GeH<sub>3</sub>Cl (chlorogermane) (#36), on the lattice of SiH3Cl | TASK (remark: doubtful) | hole mass (harmonic mean over directions): 1.768 m_e
Pb<sub>2</sub>Se<sub>3</sub>TeZn<sub>2</sub> (#5) | DFT (r2SCAN) (remark: doubtful) | hole mass (harmonic mean over directions): 0.596 m_e